Calculated properties

* second transition state for cleavage of the In–N bond in the InN cluster model InF2(H2O)-NHIn(OH)2(H2O) by HF2⁻ in water, 3 further explicit waters, etchant at 1 mol/L, a path on which the metal first binds the new group; at this point: In-N breaks and H transfer: B3LYP-D4/C-PCM In–N distance to the leaving group 2.938 Å, unsigned wavenumber of the imaginary mode 152 1/cm